First-principles data

Hf2TiSe4S2 [P-1] by optB88-vdW (remark: doubtful: it includes the strain energy of another functional's geometry) -> excess enthalpy over a mechanical mixture of R-3 Hf2TiSe6 and R-3 Hf2TiS6 1.561 meV atom⁻¹